DFT results

splitting of adsorbed CoCl$_2$ into adsorbed CoCl and one chlorine adatom on Si-terminated CoSi$_2$(111) with silicon predeposited at an areal density of 16.1 atoms/nm², 1.12 nm² cell by optB88-vdW//rev-vdW-DF2 (remark: this method puts whole depositions too far uphill; it may split as it lands) → reaction energy at infinite separation of the adsorbed species -0.22 eV
aqueous cleavage of the Si-H bond of Si-H on the dimer of a nine-atom cage cut from Si(100) and capped with H (a cluster model of silicon) by OH⁻ with N(CH3)4⁺, 3 further explicit waters, etchant at 1 mol/L, its parts already together, an alternative to the lowest path found, associative path by r2SCAN-D4/SMD//B3LYP-D4 (remark: this method missed its lab check) → Gibbs free energy barrier at 25 °C (largest rise from the reactants or any preceding minimum) 60.8 kJ mol⁻¹
amorphous InGaZnO_x (In/Ga/Zn molar ratio 2/3/1), In atom (with a share of the trapped electrons; neighbours O at 2.12, 2.15, 2.23 and 2.42 Å; nearest metal In at 2.95 Å; 1.82 Å from the defect) at an O vacancy with one H 3.4 Å away (charge -1; as H on metal; the missing O was bonded to 2 In, 1 Ga and 1 Zn; the metals nearest to the vacant site are In at 1.5 Å, In at 1.8 Å, In at 2.6 Å, In at 2.8 Å and Ga at 3.4 Å) by LAK ΔSCF on r2SCAN geometries (remark: not checked against measurements; a learned potential made the glass; metals trap two of the electrons, and in HSE06 such forms are almost never as stable as charge +1; without the cell's charged background, about 0.2 eV higher per unit of positive charge) → In 3d core-level binding energy shift relative to the In average in the defect-free film 0.22 eV
zircon (ZrSiO$_4$), H–P complex (H$_{\mathrm{i}}$–P$_{\mathrm{Si}}$), charge -2 by DFT (r2SCAN) → Zr Bader charge (one atom, 3.3 Å from the defect center) 2.71 e, O Bader charge (one atom, 3.4 Å from the defect center) -1.47 e, Zr Bader charge (one atom, 4.1 Å from the defect center) 2.68 e, O Bader charge (one atom, 4.7 Å from the defect center) -1.44 e